Task: estimate the BLYP result for BaSc2O2 (I4/mmm).
Answer: K0 39 GPa

Task: estimate the PBEsol result for Be3Mg3S5Te (P3m1).
Answer: K0 66 GPa